Calculated properties

Calculations on the Hf_Ti defect in cubic Ti₆Rh₇Al₁₆ [Fm-3m, no. 225] (substituted fraction x = 1/6) with SevenNet-0 (machine-learned potential) yield a substitution energy of -0.12 eV.
With r²SCAN, we obtain for the neutral Ga_Ru defect in cubic TaMnRuGa [F-43m, no. 216] (32-atom cell, chemical potentials of the pure elements) a defect formation energy of 1.65 eV.
With r²SCAN, we obtain for a neutral H interstitial in Hg3Zn3S4Se2 [Pmm2] (24-atom cell) a largest shift of a host atom of 1.615 Å.
Calculations on the neutral V_Se defect (next to 3 Mo) in orthorhombic WMo₃Se₄Te₄ [Pmm2, no. 25] (24-atom cell, chemical potentials of the pure elements) with MS2 (remark: doubtful: it includes the strain energy of another functional's geometry) yield a defect formation energy of 3.17 eV.
Calculations on the neutral V_In defect (site 2 of 3) in monoclinic In₃Ga₄AlAs₈ [Cm, no. 8] (32-atom cell, chemical potentials of the pure elements) with PET-OMat-S+D3(BJ) (machine-learned potential) yield a defect formation energy of 2.81 eV.
With GAM, we obtain for a two-dimensional (2D) nanosheet of monoclinic Pb₂HgO₂Cl₂ [C2/m, no. 12] (2-layer) a calculated smallest direct gap of 2.723 eV.
With OFR2, we obtain for a (101)-oriented surface of tetragonal V₅MoMn₄ [P4/mmm, no. 123] (t_film = 11.3 Å) a density of states within about 0.2 eV of the Fermi level of 0.768 states/eV per atom.
With r2SCAN+rVV10, we obtain for the (100) surface of LaNi2SbN [Cmcm] (7.5 Å film) a surface energy of 1.44 J/m².